First-principles data

* La2RuPd (Fm-3m), neutral Pd-on-La antisite defect (Pd(La)), 32-atom host supercell, chemical potentials taken from the elemental phases: HSE06 (remark: doubtful: it includes the strain energy of another functional's geometry) ΔEf 1.68 eV
* Mg3Hf2TaN6 (1 0 0) surface (C2/m), 6.6 Å thick layer: r²SCAN density of states within about 0.2 eV of the Fermi energy 0.204 states/eV per atom